At the r²SCAN+rVV10 level, a Pt(001)/anti-CdI2-type Ta2C(0001) stack (remark: this method failed its lab check) shows a work of interfacial separation per unit area of 6.77 J/m^2, an effective work of adhesion min(W_sep, 2γ_metal) of 5.00 J/m^2 and a Young's contact angle of 0 degrees.
At the r²SCAN+rVV10 level, cubic Ba2MgWO6(110) deposited on cubic BAs(110) shows an interface separation energy of 0.84 J/m^2, a d_min (film–substrate) of 1.43 Å and a potential step due to the interface dipole of -1.85 eV.
According to r²SCAN+rVV10, hexagonal YCo5(0001) deposited on rhombohedral Sb2Te3(0001) (remark: this method failed a lab check: work of separation) has an interface separation energy of 2.11 J/m^2.
At the r²SCAN+rVV10 level, an Ag(111)/sinoite-type Si2N2O(110) stack (remark: this method failed its lab check) shows a work of interfacial separation per unit area of 1.20 J/m^2, an effective work of adhesion min(W_sep, 2γ_metal) of 1.20 J/m^2 and a Young's contact angle of 92 degrees.
At the r²SCAN+rVV10 level, Fm-3m Mg2Ge(111) on Fm-3m BaO(100) shows an interface separation energy of 0.99 J/m^2, a d_min (film–substrate) of 1.99 Å and a potential step due to the interface dipole of 2.30 eV.
According to r²SCAN+rVV10, hexagonal BaAg5(10-10) deposited on monoclinic Co2Al9(001) has an interface separation energy of 1.96 J/m^2, a d_min (film–substrate) of 2.50 Å and a junction contact potential of -0.22 eV.
According to r²SCAN+rVV10, cubic InP(110) deposited on cubic Ge(110) has an interface separation work (W_sep) of 2.09 J/m^2, a closest approach of atoms across the junction of 2.35 Å and an interface dipole barrier of -0.14 eV.
At the r²SCAN+rVV10 level, I4/mmm SrGa4(112) on I-43m Li3NbO4(110) (remark: this method failed a lab check: work of separation) shows an interface separation energy of 0.70 J/m^2.
According to r²SCAN+rVV10, I4/mmm Sr2TiO4(001) on P63/mmc SrCuAs(10-10) has an interface separation energy of 0.73 J/m^2, a d_min (film–substrate) of 1.97 Å and a potential step due to the interface dipole of -1.69 eV.
At the r²SCAN+rVV10 level, monoclinic HfO2(111) deposited on orthorhombic YCuS2(100) shows an interface separation energy of 1.05 J/m^2, a d_min (film–substrate) of 2.25 Å and a potential step due to the interface dipole of -0.70 eV.
At the r²SCAN+rVV10 level, monoclinic NdCuS2(001) deposited on tetragonal CaMoO4(112) shows an interface separation energy of 1.13 J/m^2, a d_min (film–substrate) of 2.45 Å and a potential step due to the interface dipole of 0.63 eV.
According to r²SCAN+rVV10, I-42d CuBSe2(101) on Pna21 CdP2(100) has an interface separation energy of 1.01 J/m^2, a d_min (film–substrate) of 2.16 Å and a potential step due to the interface dipole of 0.48 eV.